diamond cubic Si [Fd-3m], Au on Si's site next to interstitial H, charge 0, spin 1, about Cs symmetry, nucleus: Si with 3 Si at 2.33 to 2.35 Å and 1 Au at 2.36 Å, 2.36 Å from the atom with the most spin / HSE (remark: the ground state is unsure; the isotropic part lacks core polarization) / ²⁹Si principal hyperfine coupling constant (smallest in magnitude): -6.69 MHz / median-magnitude eigenvalue of A(²⁹Si): -6.75 MHz / ²⁹Si A-tensor eigenvalue of greatest magnitude: -24.9 MHz